short-circuited Pt(111)/wurtzite Al0.67Sc0.33N(0001)/Pt(111) capacitor, 8 cation planes thick, ordered alloy with zigzag chains of the rarer cation, fcc Pt strained to fit the film, abrupt single-domain model, with Ga in place of all the outermost cations at its top interface, polarized toward the top interface; PBEsol on r2SCAN+rVV10 geometries (remark: the same calculation in HSE06 missed its lab check); electron barrier Φ_e at the interface with negative bound polarization charge: 1.47 eV; Φ_n (P pointing toward the interface): 1.92 eV; hole Schottky barrier height with polarization pointing away from the interface: 1.33 eV; hole barrier Φ_h at the interface with positive bound polarization charge: 0.88 eV